TiCu [Pnma], (100) surface, 10.4 Å film by r²SCAN -> work function Φ 3.43 eV
Ca2ZnSn [Amm2], (010) surface, 8.7 Å film by PBE -> work function Φ 3.06 eV
MoS₄Ta, Fe-for-Mo substitution in a sheet, 16.7% Fe doping by PBE (remark: doubtful) -> work function Φ 5.84 eV
AgAl [R3̄m], (101̄1)-oriented surface, film thickness 10.2 Å by PBE -> work function Φ 4.00 eV
SeTeZr [P3m1], ultrathin sheet, 1-layer slab by PBE+D3(BJ) -> work function Φ 4.87 eV
TaNbC2 [C2/m], (010) surface, 9.5 Å film by PBE -> work function Φ 3.90 eV
orthorhombic GeNi, (001)-oriented surface, film thickness 8.6 Å by PBEsol -> work function Φ 4.55 eV
PtZnSn2 [P-3m1], (10-10) surface, 11.4 Å film by PBE -> work function Φ 4.26 eV
TiSi, (110) film, about 7 Å thick, with Ge for the outermost Si by PBE -> work function Φ 4.55 eV
BCo [Pnma], (100)-oriented surface, film thickness 12.7 Å by rVV10 -> work function Φ 4.65 eV
rock-salt NZr, (001)-oriented surface, film thickness 11.4 Å by LDA -> work function Φ 2.47 eV [measured: NZr (Fm-3m): work function = 3.9 eV]
AuGa [Pnma], (010) surface, 7.5 Å film by PBEsol -> work function Φ 4.40 eV